Calculated properties

Compound & System & Theory & Remark & Strain energy relative to the unstrained cell [meV per formula unit] & Average in-plane stress (tensile positive) [GPa] \\
\hline
rutile-structured TiO$_{2}$ & (101) film at -3% biaxial strain, space group P21/c & r2SCAN+rVV10 & not checked against measurements & 74.2 & -13.4 \\